First-principles data

reaction CH3CH2C(O)CCHC* + O* → CH3CHC(O)CCHC* + OH* on the Mo(110) surface by RPBE//rev-vdW-DF2 -> activation barrier from the separately adsorbed reactants 1.36 eV
reaction CH3C(CH)O* + O* → CH3C(C)O* + OH* on the Co(0001) surface by optB88-vdW//rev-vdW-DF2 (remark: the same calculation in rev-vdW-DF2 missed its lab check) -> activation barrier from the separately adsorbed reactants 1.34 eV
reaction of adsorbed RuCl4 with adsorbed AlH2 to form adsorbed AlH2Cl and RuCl3 on Ru(0001) by RPBE//rev-vdW-DF2 (remark: further bonds break past the saddle) -> activation barrier from the separately adsorbed reactants 0.49 eV
step from cyclo[C(CH2CH3)(O)CHCHCHCH]* and O* (initial state) to cyclo[C(CH2CH3)(O)CHCCHCH]* and OH* (final state) on the Ir(211) facet by rev-vdW-DF2 (remark: this method missed its lab check) -> activation barrier from the separately adsorbed reactants 2.06 eV
amidine formation on Rh(111) via Me-amd(ad) + H2O2(ad) → HMe-amd(ad) + OOH(ad), HMe-amd: N,N'-dimethylacetamidine, Me-amd: N,N'-dimethylacetamidinate by rev-vdW-DF2 (remark: this method missed its lab check; further bonds break past the saddle; the top lies below the separated reactants or products) -> activation barrier from the separately adsorbed reactants -0.02 eV
TiHCl3* + H* → TiCl3* + H2* on Al-terminated Al3Ti(110) by rev-vdW-DF2 (remark: this method missed its lab check; the saddle is only one stage's, and another may be higher; DFT didn't follow the whole path) -> activation barrier from the separately adsorbed reactants 0.91 eV
the reaction CH3OH* + Cl* → CH3O* + HCl* on W(110) by rev-vdW-DF2 (remark: this method missed its lab check) -> activation barrier from the separately adsorbed reactants 1.39 eV
surface reaction Ir(CH3CH(CH2)CH3)(CO)3(ads) + H(ads) → Ir(CO)3(ads) + CH3CH(CH3)CH3(ads) on Al/Ir-terminated IrAl(110) by RPBE//rev-vdW-DF2 -> activation barrier from the separately adsorbed reactants 0.97 eV
reaction MoCl5* + Si* → MoCl4* + SiCl* on Si-terminated hexagonal MoSi2(10-11) by rev-vdW-DF2 (remark: this method missed its lab check; the surface itself rearranges) -> activation barrier from the separately adsorbed reactants 1.13 eV
reaction Ti(N(CH3)2)2* + H* → Ti(N(CH3)2)* + HN(CH3)2* on N/Ti-terminated TiN(100) by r2SCAN+rVV10//rev-vdW-DF2 (remark: the same calculation in rev-vdW-DF2 missed its lab check; the saddle is only one stage's, and another may be higher; DFT didn't follow the whole path) -> activation barrier from the separately adsorbed reactants 1.82 eV
reaction CHCHCHCHC* + O* → CHCCHCHC* + OH* on the Ni(111) surface by optB88-vdW//rev-vdW-DF2 (remark: the same calculation in rev-vdW-DF2 missed its lab check; a much lower path may exist) -> activation barrier from the separately adsorbed reactants 1.48 eV
RuCl2(CO)3* + H* → RuCl(CO)3* + HCl* on Al-terminated RuAl(100) by optB88-vdW//rev-vdW-DF2 (remark: the same calculation in rev-vdW-DF2 missed its lab check; only an estimate, as no saddle converged) -> activation barrier from the separately adsorbed reactants 1.93 eV